Q: What does a study of an altermagnet's splitting in HSE06 (with r2SCAN's k-mesh correction) give for tetragonal RbMn2AsPo in I4mm (remark: from a coarse k-mesh)?
A: The average altermagnetic spin splitting (HSE06) is 0.274 eV.

Q: What does DFT (PBE) give for hexagonal Cs3CuO3 in P-62m?
A: The heat of formation is -0.96 eV per atom.

Task: estimate the r2SCAN+U+rVV10 result for K2MnCl4 in I4/mmm.
Answer: mass per unit volume 2.38 g/cm3 and signed distance to the hull of all other phases (positive above) 20 meV/atom

Task: estimate the r2SCAN, of the electrons alone, at long wavelengths result for tetragonal Ra2HfO4 in I4/mmm.
Answer: refractive index 2.025 and birefringence δ 0.001

Q: What does hybrid DFT (HSE06) give for triclinic RbAlW2O8 (rubidium aluminium tungstate) in P-1?
A: The calculated smallest direct gap is 5.67 eV.

Task: estimate the r2SCAN+U fit to orders, mean field result for tetragonal Co2(PO4)F in I4_1/amd (transition: Néel).
Answer: mean-field T_N from exchange constants fitted to magnetic orderings 59 K

Task: estimate the DFT (PBE) result for Zr2Ta7S in P4/nmm (no spin).
Answer: V/N 18.9 Å^3/atom

Experiment gives GeS2 (phase not stated) a density of 3.01 g/cm³.
Task: estimate the HSEsol result for tetragonal GeS2 (germanium disulphide) in P4_2/nmc.
Answer: calculated smallest direct gap 2.50 eV, mass per unit volume 3.36 g/cm3 and signed distance to the hull of all other phases (positive above) 40 meV/atom

Task: estimate the DFT (PBE) result for Cs3BO3 in C2 (no spin).
Answer: V/N 25.4 Å^3/atom

Task: estimate the r2SCANh result for monoclinic MgCdB2O5 in Pc.
Answer: calculated E_gap 4.33 eV

Task: estimate the HSEsol result for cubic Cs2MgHgF6 in Fm-3m.
Answer: heat of formation -2.74 eV per atom

Q: What does DFT (r2SCAN) give for hexagonal YScPd in P-62m?
A: The heat of formation is -0.64 eV per atom.

Task: estimate the r2SCAN+U result for CoSbO4 in I41md (no spin).
Answer: V/N 10.2 Å^3/atom

Task: estimate the DFT (PBE) result for Zr4GeTe2 in I4/mcm.
Answer: net magnetization 0.00 μB per atom

Q: What does r2SCAN+rVV10 give for orthorhombic Cd3MnTe4 in Pnma?
A: The mass per unit volume is 5.54 g/cm3, the signed distance to the hull of all other phases (positive above) is 31 meV/atom and the crystal binding energy relative to isolated atoms is 2.68 eV per atom.

Q: What does r2SCAN+D4 give for tetragonal O (oxygen) in I4/mmm?
A: The calculated smallest direct gap is 2.89 eV.